DFT results

## amorphous SiO2 with 4.1 OH per nm², reaction C6H4N3* + H2O → benzotriazole + OH* at a full inhibitor layer of benzotriazole (bound by benzotriazole + OH* → C6H4N3* + H2O; 2.1 per nm²), 1.45 nm² cell, gas at 10 Pa
transition-state theory on rev-vdW-DF2//r2SCAN+rVV10 results
remark: r2SCAN+rVV10 missed its lab check on layers' densities and losses; a higher saddle may lie on the way; one patch of a glass that a learned potential made; the slab has a lower form
log10 of the site-normalized net reaction rate in s⁻¹ at 150 °C, with competing channels neglected: 0.4
log10 of the site-normalized net reaction rate in s⁻¹ at 250 °C, with competing channels neglected: 0.4
log10 of the site-normalized net reaction rate in s⁻¹ at 350 °C, with competing channels neglected: 0.4
log10 of the site-normalized net reaction rate in s⁻¹ at 450 °C, with competing channels neglected: 0.5